Computed values

[HSE06 hybrid DFT] AlCo2Mn (space group Fm-3m), iron substituting for manganese (Fe(Mn)), 1-in-8 replacement (remark: doubtful: it includes the strain energy of another functional's geometry): substitutional energy = -1.12 eV
[DFT (PBEsol)] Ni6Ti5Mg (space group C2/m), tantalum substituting for titanium (Ta(Ti)) (site 2 of 3), 1-in-10 replacement: substitutional energy = 0.60 eV
[r2SCAN meta-GGA] D022 niobium trialuminide, zinc substituting for niobium (Zn(Nb)), 1-in-9 replacement: substitutional energy = 3.21 eV
[r2SCAN meta-GGA] Mo3WTa (space group I4mm), zirconium substituting for tungsten (Zr(W)), 1-in-5 replacement: substitutional energy = 0.10 eV
[HSE06 hybrid DFT] PdCa2 (space group P31m), silver substituting for palladium (Ag(Pd)) (site 2 of 2), 1-in-9 replacement: substitutional energy = 1.05 eV
[r2SCAN meta-GGA] Al6Cu2NiPt (space group P3m1), gallium substituting for aluminum (Ga(Al)) (site 6 of 6), 1-in-24 replacement: substitutional energy = 0.38 eV
[WC] scheelite-type barium molybdate(VI) (space group I41/a), cobalt substituting for molybdenum (Co(Mo)), 1-in-4 replacement (remark: doubtful: it includes the strain energy of another functional's geometry): substitutional energy = 7.80 eV
[DFT (PBEsol)] Ga2AuZr (space group P4/mmm), lithium substituting for gallium (Li(Ga)), 1-in-16 replacement (remark: doubtful): substitutional energy = 0.28 eV
[r2SCAN meta-GGA] AlZnTi3 (space group C2/c), silicon substituting for aluminum (Si(Al)), 1-in-6 replacement: substitutional energy = -0.37 eV
[DFT-LDA] Bi2BaO6 (space group P-31m), sulfur substituting for oxygen (S(O)), 1-in-18 replacement (remark: doubtful: it includes the strain energy of another functional's geometry): substitutional energy = 1.76 eV
[MACE-MPA-0 (machine-learned potential)] Co2Pt2SiGe (space group P4mm), aluminum substituting for silicon (Al(Si)), 1-in-4 replacement: substitutional energy = 0.27 eV
[HSE06 hybrid DFT] BaSi4O9 (space group P-6c2), B substituting for Si (6-fold site), 1 in 8 (remark: doubtful: it includes the strain energy of another functional's geometry): substitutional energy = 5.39 eV
[DFT (PBEsol)] Pd3AuBi2Sb6 (space group R-3), Pb substituting for Bi, 1 in 8: substitutional energy = 0.20 eV
[DFT (PBEsol)] cubic CaSiO3 perovskite (space group Pm-3m), Rh substituting for Ca, 1 in 8: substitutional energy = 9.49 eV
[DFT (PBEsol)] Ga3ZnPt4Y2 (space group C222), indium substituting for gallium (In(Ga)) (8-fold site), 1-in-9 replacement: substitutional energy = 0.43 eV
[DFT-LDA] Si3C (space group P-6m2), oxygen substituting for carbon (O(C)), 1-in-8 replacement: substitutional energy = -2.21 eV